We ran HSE06-D3(BJ)//r2SCAN+rVV10 on the reaction O-H* + Hf(NMe2)4 → O-Hf(NMe2)3* + HNMe2 (Hf(NMe2)4 = tetrakis(dimethylamido)hafnium) at a full inhibitor layer of 1,2,4-triazole (bound by triazole + OH* → C2H2N3* + H2O; 4.2 per nm²), less one molecule per cell, on a-HfO₂ with an OH site density of 6.7 sites/nm² (lateral cell area: 1.19 nm²) (remark: not checked against measurements; one patch of a glass that a learned potential made; the top may be a constrained point on the way into the layer) and found that its TS energy relative to separated reactants is -0.45 eV, its activation energy Ea referenced to the adsorbed state is 0.77 eV and its inhibitor-induced shift in transition-state energy (inhibited minus uninhibited surface, each at its best site) is 1.61 eV.